Crystal	Space group	System	Theory	Remark	Result
delafossite AgInO2	R-3m	Cr substituting for Ag, 7.69% Cr	RS-DDH	-	net spin magnetization integrated over the cell 5 μ_B
VZn2O4	Imma	point defect Ga_Zn (6-fold site), sublattice concentration 1/8	r2SCAN	-	net spin magnetization integrated over the cell 5 μ_B; largest atomic spin magnetic moment 1.065 μ_B
fergusonite gadolinium orthotantalate	C2/c	point defect F_O (4-fold site), doped with 12.5% fluorine	r2SCAN	doubtful: the run may have ended in a false, metastable or unconverged electronic or spin state	net spin magnetization integrated over the cell 13 μ_B
Cd2HgZnS4	Pm	Cu substituting for Hg, 1 in 4	PBEsol	doubtful	net spin magnetization integrated over the cell 0.400 μ_B; largest atomic spin magnetic moment 0.117 μ_B
ScInCrF6	C2	neutral F vacancy (site 3 of 3), 27-atom cell	r2SCAN+rVV10	-	net spin magnetization integrated over the cell 13 μ_B; largest atomic spin magnetic moment 3.504 μ_B
Zn2Sr2Sb2O	P6_3/mmc	neutral point defect Sr_i, supercell size: 42 atoms	r2SCAN	doubtful	net spin magnetization integrated over the cell 0.378 μ_B; largest atomic spin magnetic moment 0.009 μ_B
LiH2N	-	point defect Ni_Li in a sheet, doped with 25% nickel	LDA	-	net spin magnetization integrated over the cell 1 μ_B; largest atomic spin magnetic moment 0.884 μ_B
ZnCd2MgO4	P1	neutral point defect Vac_Mg, supercell size: 32 atoms	vdW-DF2	-	net spin magnetization integrated over the cell 1.997 μ_B; largest atomic spin magnetic moment 0.336 μ_B
dimagnesium silicate (Mg2SiO4)	P-3m1	point defect Pt_Mg (site 2 of 2), doped with 6.25% platinum	r2SCAN	-	net spin magnetization integrated over the cell 2 μ_B; largest atomic spin magnetic moment 1.300 μ_B
Hg3Cd4MgS8	P3m1	neutral point defect Vac_Cd (site 2 of 4), supercell size: 48 atoms	PBEsol	doubtful	net spin magnetization integrated over the cell 0.385 μ_B; largest atomic spin magnetic moment 0.059 μ_B
Mg3Nb6O11	P-3m1	Mo substituting for Mg (4-fold site), 1 in 6	MS-PBEl	doubtful: the moment doesn't fit the electron count, so bands are partly filled on this k-mesh	net spin magnetization integrated over the cell 1.547 μ_B; largest atomic spin magnetic moment 1.566 μ_B
21R-carborundum	-	point defect Se_C (site 1 of 7), doped with 14.3% selenium	PBEsol	doubtful	net spin magnetization integrated over the cell 0.161 μ_B; largest atomic spin magnetic moment 0.065 μ_B
cation-ordered rock salt trilithium niobate	-	point defect Zn_Nb, sublattice concentration 1/4	PBEsol	-	net spin magnetization integrated over the cell 3 μ_B; largest atomic spin magnetic moment 0.540 μ_B
Cd4OF6	P4_2/nmc	point defect S_F (site 1 of 2), sublattice concentration 1/24	LDA	-	net spin magnetization integrated over the cell 1 μ_B; largest atomic spin magnetic moment 0.649 μ_B
Al3InTe4	P6_3mc	point defect As_Te (site 1 of 4), sublattice concentration 1/24	r2SCAN+D4	doubtful: the moment doesn't fit the electron count, so bands are partly filled on this k-mesh	net spin magnetization integrated over the cell 0.556 μ_B; largest atomic spin magnetic moment 0.082 μ_B
Cs2PoCl2Br4	I4/mmm	point defect Bi_Po, sublattice concentration 1/4	r2SCAN+D4	-	net spin magnetization integrated over the cell 1 μ_B; largest atomic spin magnetic moment 0.132 μ_B